Li2MnO2 (space group P-3m1) was studied in GGA-PBE, where its largest spin moment on one atom equals 4.409 μB.

SnSi5C6 (space group P3m1) ((0001) plane strained biaxially by -2.4%, remaining dimensions unchanged) was studied in GGA-PBE, where its mean distance to the nearest neighbour equals 1.891 Å, its shortest distance from Si to its first shell of neighbours equals 1.840 Å and its longest distance from Si to its first shell of neighbours equals 1.899 Å.

WMoS3Se (space group P3m1) (+1.6% biaxial strain in the (0001) plane) was studied in GFN1-xTB (tight binding) (remark: doubtful: it relaxed to a cell whose proportions differ from the given one's by over 8%), where its volume equals 18 Å³ per atom.

SrBaRu2O6 (space group Fm-3m) (at 8 GPa) was studied in AM05, where its net magnetic moment equals 0.2 μB per atom.